DFT results

1. ordered Ga0.75Al0.25Sb (Pm, no. 6), In on the Al site (In_Al), 1 in 4: r2SCANh theoretical widest gap near the Fermi level 0.823 eV, theoretical gap between filled and empty levels 0.823 eV
2. ordered ZnS0.25Se0.75 (P-4m2, no. 115), Al on the Zn site (Al_Zn) (next to 4 Se), 1 in 16: DFT-HSE06 theoretical widest gap near the Fermi level 2.435 eV, theoretical gap between filled and empty levels 0.000 eV
3. Cs2GeAs2 (Ibam, no. 72): WC theoretical widest gap near the Fermi level 0.806 eV, theoretical gap between filled and empty levels 0.806 eV
4. Ag2HgGeS4 (I-42m): DFT-HSE06 theoretical widest gap near the Fermi level 1.234 eV, theoretical gap between filled and empty levels 1.234 eV
5. MnCuTlSe2 (I-4m2, no. 119), neutral Cu vacancy defect (Vac_Cu), 25-atom cell: DFT-HSE06 (remark: not the ground state) theoretical widest gap near the Fermi level 1.260 eV, theoretical gap between filled and empty levels 0.000 eV, net spin moment of the cell 24 μB, largest spin moment on one atom 4.408 μB
6. monoclinic fergusonite LuNbO4, Sb substituting for Lu, 25% Sb: DFT-r2SCAN theoretical widest gap near the Fermi level 2.561 eV, theoretical gap between filled and empty levels 2.561 eV
7. Al4SnO7 (Pmn21, no. 31), Bi on the Sn site (Bi_Sn), 1 in 4: DFT-HSE06 theoretical widest gap near the Fermi level 2.313 eV, theoretical gap between filled and empty levels 1.477 eV, net spin moment of the cell 1 μB
8. TiCu2Rb2Te4 (C222, no. 21), Se on the Te site (Se_Te), 1 in 16: DFT-HSE06 theoretical widest gap near the Fermi level 1.611 eV, theoretical gap between filled and empty levels 1.611 eV
9. MoOCl3 (C2), N substituting for O, 1 in 6: vdW-DF-cx theoretical widest gap near the Fermi level 1.326 eV, theoretical gap between filled and empty levels 0.120 eV
10. kesterite SnZnCu2S4, Na on the Cu site (Na_Cu) (site 2 of 2), 1 in 8: BEEF-vdW (remark: doubtful) theoretical widest gap near the Fermi level 0.490 eV
11. WAlO4 (C2/m), P substituting for O (site 1 of 3), 12.5% P: DD-RSH-CAM (remark: doubtful) theoretical widest gap near the Fermi level 1.457 eV
12. HgPo (P3121, no. 152), Cd on the Hg site (Cd_Hg), 8.33% Cd: DD-RSH-CAM theoretical widest gap near the Fermi level 0.510 eV, theoretical gap between filled and empty levels 0.510 eV
13. HAlSO5 (C2/c, no. 15): DD-RSH-CAM theoretical widest gap near the Fermi level 11.12 eV, theoretical gap between filled and empty levels 11.12 eV
14. YBa3Sb3 (C2/c, no. 15), Hf on the Y site (Hf_Y), 1 in 4: DFT-HSE06 theoretical widest gap near the Fermi level 0.562 eV, theoretical gap between filled and empty levels 0.000 eV
15. MgSn2O5 (Cmc21), neutral O vacancy (site 4 of 5), 32-atom cell: DFT-HSE06 theoretical widest gap near the Fermi level 1.940 eV, theoretical gap between filled and empty levels 1.940 eV
16. CaB2H8 (P42/m, no. 84), neutral H self-interstitial (H_i), 44-atom cell: DFT-HSE06 theoretical widest gap near the Fermi level 3.692 eV, theoretical gap between filled and empty levels 0.000 eV
17. ordered WSe0.5Te1.5 (P-6m2, no. 187), neutral antisite Se on the Te sublattice (Se_Te) (site 2 of 3), 48-atom cell: DFT-HSE06 theoretical widest gap near the Fermi level 0.460 eV, theoretical gap between filled and empty levels 0.460 eV
18. SrH2O2 (Pnma, no. 62): evGW@r2SCAN theoretical widest gap near the Fermi level 7.457 eV, theoretical gap between filled and empty levels 7.457 eV
19. Sn2TlAgCl6 (P1, no. 1): DFT-HSE06 theoretical widest gap near the Fermi level 3.938 eV, theoretical gap between filled and empty levels 3.938 eV
20. SnHgAg2SSe3 (Cm, no. 8), Cd on the Hg site (Cd_Hg), 1 in 4: DFT-HSE06 theoretical widest gap near the Fermi level 0.589 eV, theoretical gap between filled and empty levels 0.589 eV
21. KCsSiH6 (F-43m, no. 216), neutral Cs vacancy defect (Vac_Cs), 72-atom cell: r2SCAN+D3(BJ)-ATM theoretical widest gap near the Fermi level 2.703 eV, theoretical gap between filled and empty levels 0.000 eV
22. La2W2O9 (P-1), Lu substituting for W (6-fold site), 1 in 4: r2SCAN+rVV10 theoretical widest gap near the Fermi level 2.455 eV, theoretical gap between filled and empty levels 0.822 eV
23. AgNCO (P21/m, no. 11), Pt on the Ag site (Pt_Ag), 1 in 8: HSE06+D3(BJ) theoretical widest gap near the Fermi level 2.747 eV, theoretical gap between filled and empty levels 1.319 eV, net spin moment of the cell 1 μB, largest spin moment on one atom 0.397 μB
24. ordered Hg0.5Zn0.5S0.5Se0.5 (P2221, no. 17): DFT-HSE06 theoretical widest gap near the Fermi level 1.135 eV, theoretical gap between filled and empty levels 1.135 eV